DFT results

According to DFT (PBEsol), In3KF4 in Pm, no. 6 has a volume of 19.4 Å³/atom.